First-principles data

| Formula | System | Functional | Remark | Energy required for desorption of the etch product [eV] |
|---|---|---|---|---|
| am-HfO₂ with 6.7 F per nm² of surface | reaction Hf(NMe2)2* + 2 F* → Hf vacancy + HfF2(NMe2)2(g) at a top Hf atom (originally bonded to 5 F and 1 O), lateral cell area of 1.19 nm² | r2SCAN+rVV10 | not checked against measurements; one patch of a glass that a learned potential made; the surface is metastable, as it has a lower form | 5.00 |
| (100) facet of δ-ZnCl₂ | reaction Zn(NMe2)2* → Zn vacancy + Zn(NMe2)2(g) at a top Zn atom (originally bonded to 4 Cl), lateral cell area of 1.82 nm² | r2SCAN+rVV10 | not checked against measurements | 3.64 |
| NiCl₂(101̄4) carrying one additional NiCl₂ formula unit | reaction Ni(hfac)2* → Ni(hfac)2(g) at the added Ni atom (originally bonded to 4 Cl), lateral cell area of 1.44 nm² | ωB97M-V//r2SCAN+rVV10 | not checked against measurements; a structure isn't fully relaxed; another spin state is close in energy; crowded by its periodic images | 1.99 |
| fluorinated α-Al₂O₃ (0001) surface with an F coverage of 10.2 nm⁻² | reaction Al(TMEDA)* + 3 F* → Al vacancy + AlF3(TMEDA)(g) (TMEDA = tetramethylethylenediamine) at a top Al atom (originally bonded to 3 F and 3 O), reconstructed surface, 1.37 nm² cell | ωB97M-V//r2SCAN+rVV10 | not checked against measurements; the starting site has a lower form; the surface has many rebuilt forms, and lower ones may exist | 5.02 |
| F-terminated m-HfO₂(1̄11) (18.3 F nm⁻²) | reaction Hf(Me2amd)2* + 2 F* → Hf vacancy + HfF2(Me2amd)2(g) (Me2amd = N,N'-dimethylacetamidinate) at a top Hf atom (originally bonded to already come out onto the surface, 6.3 Å from its site, and has 6 F), reconstructed surface, 1.31 nm² cell | ωB97M-V//r2SCAN+rVV10 | not checked against measurements; includes a rearrangement of the surface; the surface has many rebuilt forms, and lower ones may exist; the surface is metastable, as it has a lower form | 4.38 |
| amorphous-phase AlF₃ | reaction AlI* + 2 F* → Al vacancy + AlF2I(g) at a top Al atom (originally bonded to 5 F), lateral cell area of 1.39 nm² | r2SCAN+rVV10 | not checked against measurements; one site of one small amorphous model | 4.20 |
| β-ZrF₄(1̄11) slab | reaction Zr(Me2amd)* + 3 F* → Zr vacancy + ZrF3(Me2amd)(g) (Me2amd = N,N'-dimethylacetamidinate) at a top Zr atom (originally bonded to 6 F), lateral cell area of 1.80 nm² | ωB97M-V//r2SCAN+rVV10 | not checked against measurements | 3.22 |
| HfF4(100) | reaction Hf(NMe2)4* → Hf vacancy + Hf(NMe2)4(g) at a top Hf atom (originally bonded to 6 F), 1.52 nm² cell | ωB97M-V//r2SCAN+rVV10 | not checked against measurements | 3.90 |